Computed values

[DFT (r2SCAN)] KMn2AsS in Pnma, no. 62: mean atomic volume = 22.2 A^3/atom
[hybrid DFT (HSE06)] Ho4MgS7 in Cm, no. 8: mean atomic volume = 21.6 A^3/atom